Calculations on TiRhAl2 [P4/mmm] with PET-OMAD-S (machine-learned potential) yield a formation energy of -0.71 eV atom⁻¹.

Calculations on ordered SrSe₀.₂₅S₀.₇₅ [Cmmm, no. 65] with HISS+SOC yield a polycrystalline transverse sound velocity of 2.976 km/s and a Debye temperature ΘD from the average sound velocity of 322.6 K.

With HISS, we obtain for BaNb₂O₆ [Pbam, no. 55] (remark: without LO-TO splitting) a top zone-centre optical mode of 883 cm^-1.

Calculations on AgCl₆IrK₂ [P3̄m1, no. 164] with PET-OMat-S (machine-learned potential) yield an elastic modulus C44 of 0.85 GPa, a νH of 0.380, a longitudinal sound velocity vl (polycrystalline) of 2.115 km/s, a polycrystalline transverse sound velocity of 0.929 km/s and a Debye temperature ΘD from the average sound velocity of 101.1 K.